Calculated properties

When an O atom (bonded to 1 In and 3 Ga; 3.80 Å from the defect) at interstitial H (charge +1; as a hydroxyl; nearest metals Ga at 2.3 Å, Ga at 2.5 Å, In at 3.2 Å, Ga at 3.4 Å and In at 3.5 Å) in amorphous InGaZnO4 (cooled at 270 K/ps) is calculated with r2SCAN (remark: such values missed their lab check; a learned potential made the glass; includes a lasting rearrangement of the glass), the ¹⁷O quadrupole coupling constant (C_Q) is -3.31 MHz and the EFG asymmetry parameter η is 0.83.